Computed values

[DFT (PBEsol)] Co₂ZnSn (Fm3̄m), (110) in-plane biaxial strain of +1.6% (remark: without LO-TO splitting): highest optical phonon frequency at Γ = 236 cm⁻¹
[hybrid DFT (HSE06)] W4Cr (I4/m) (remark: without LO-TO splitting): highest optical phonon frequency at Γ = 305 cm⁻¹